## free-standing HfO2 slab (parent phase: tetragonal P42/nmc, orientation: (101), cation layers: 5), indexed on a 3.6 × 3.6 × 5.2 Å cell, with 1 × (O replaced by 2 F) on each face per 45 Å² cell
r2SCAN+rVV10 results
remark: not checked against measurements; it may have no barrier to the lower form; only metastable
surface energy (mean of both faces, relative to the crystal and free HF and H2O at 0 K): 0.60 J/m²
energy relative to the bulk monoclinic (P21/c) phase and free HF and H2O at 0 K: 296.5 meV per cation
energy change from the bare film (per O replaced by 2 F, taking up HF and giving off H2O, negative if favorable): -2.657 eV
energy above the lowest structure found for this film: 14 meV per cation
magnitude of the difference between its faces' vacuum levels: 0.00 eV
change in ionisation energy from the bare film (from the bulk band edge, mean of both faces): 0.76 eV